Q: What does DFT (PBEsol) give for the monoclinic IrTe5 (010) surface in C2/m (thickness t = 8.1 Å)?
A: The WF is 4.8 eV.

Q: What does DFT (PBEsol) give for the monoclinic Nb3W4Mo4 (100) surface in C2/m (thickness t = 14.3 Å)?
A: The WF is 4.4 eV.

Task: estimate the r²SCAN+D3(BJ)-ATM result for the orthorhombic Zr5CN4 (010) surface in Immm (thickness t = 9.1 Å).
Answer: WF 2.2 eV

Task: estimate the r2SCAN meta-GGA result for a (11-20) film of LaAuCu2 (thickness ≈ 9 Å, indices referred to the ordered cell, Ag substituted for the outermost Au).
Answer: WF 3.6 eV

Q: What does HSEsol give for the tetragonal WFePt2 (110) surface in P4/mmm (thickness t = 3.8 Å)?
A: The WF is 4.8 eV.

Q: What does DFT (PBEsol) give for the monoclinic ScAu8Ag2 (100) surface in C2/m (thickness t = 21.4 Å)?
A: The WF is 4.5 eV.

Q: What does DFT (PBEsol) give for a (0001) film of elemental barium (≈14 Å thick, Ba → Ca substitution at the outermost Ba sites)?
A: The WF is 2.6 eV.

Q: What does DFT (PBEsol) give for the cubic CaZn (101) surface in Pm-3m (thickness t = 10.2 Å)?
A: The WF is 3.1 eV.

Q: What does DFT (PBEsol) give for a (110) film of Sc2ZnGa (about 9 Å thick)?
A: The WF is 3.9 eV.

Task: estimate the DFT (PBEsol) result for the (100) surface of BaCo2Ga5 in Immm (10.1 Å film).
Answer: WF 4.0 eV

Q: What does HSE06 hybrid DFT give for the (10-11) surface of Sr4S3 in R-3m (7.3 Å film)?
A: The WF is 3.3 eV.

Q: What does HSE06 hybrid DFT give for a (11-20) film of La2Zr3Zn2 (thickness ≈ 8 Å, indices referred to the ordered cell) (remark: doubtful: this k-mesh is coarse for a metal)?
A: The WF is 3.4 eV.

Q: What does HISS give for the tetragonal Nb5Ru (110) surface in P4/mmm (thickness t = 9.1 Å)?
A: The WF is 4.6 eV.

Task: estimate the r2SCAN meta-GGA result for the monoclinic Ti2VC2 (001) surface in C2/m (thickness t = 16.6 Å).
Answer: WF 2.9 eV

Q: What does N12 give for the (010) surface of Ta4TiC5 in Immm (8.8 Å film)?
A: The WF is 3.3 eV.

Task: estimate the DFT-LDA result for the orthorhombic Zr2Co2Al (010) surface in Immm (thickness t = 7.8 Å).
Answer: WF 4.5 eV